Simulation summary

r²SCAN predicts that CsZnGaF6 in P312 (remark: doubtful) has a hole mass (harmonic mean over directions) of 5.796 m_e.

TM predicts that Rb2PdH2 in I4/mmm has a hole mass (harmonic mean over directions) of 1.757 m_e.